First-principles data

DFT (r2SCAN) run on Sr2Pd6AlSi (strontium palladium aluminum silicide) (No. 12) finished: volume-specific absorption cross-section σ_abs/V of a small sphere in H₂O (400–700 nm) = 19 μm²/μm³, volume-specific absorption cross-section σ_abs/V of a small sphere in H₂O (700–1350 nm) = 7.3 μm²/μm³
r2SCAN+rVV10 run on Cs2KAcBr6 (cesium potassium actinium bromide) (No. 14) finished: atomic volume = 42.0 Å3/atom